magnesium zinc oxide (MgZn4O5) (I-4, No. 82) by HISS -> calculated band gap by HISS 3.88 eV, calculated excess of the least direct gap over the band gap by HISS 0.00 eV [expt.: Zn0.8Mg0.2O (alloy, wurtzite, P63mc): optical gap = 3.75 eV (film, 300 K, nominal composition, Mg fraction 0.1725 by EDX, Tauc plot of absorption)]
intermetallic LuRh (Pm-3m, No. 221), (110) surface by DFT (r2SCAN) -> surface energy 1.63 J/m2
Hg2GeSiP4 (I-4, No. 82) by r2SCAN+rVV10 -> magnetic moment 0.00 μB/atom
cesium sodium gallium arsenide (Cs2NaGaAs2) (Ibam, No. 72) by HSE06+D3 -> volume 29.0 Å³/atom
CrNiPt2 (P4/mmm) by DFT (r2SCAN) -> density 15.22 g/cm³, energy above competing phases 28 meV/atom, cohesive energy 5.16 eV/atom, states at Fermi level 0.75 per eV per atom
HfNiAl (P-62m) by DFT (r2SCAN) -> spin polarisation of the current, negative for the minority spin 0.00 %, lowest plasma frequency of any direction 1.11 eV, highest plasma frequency of any direction 5.10 eV, resistivity times mean free path 23.1 10⁻¹⁶ Ω m², resistivity times mean free path, along the best axis 8.9 10⁻¹⁶ Ω m², resistivity times mean free path, along the worst axis 117.7 10⁻¹⁶ Ω m²
iron nickel boride (FeNiB2) (Pmmn, No. 59) by DFT (r2SCAN) -> volume 7.9 Å³/atom
Al2Cr3O12 (aluminum chromate) (Pbcn, No. 60) by hybrid DFT (HSE06) -> calculated band gap 3.58 eV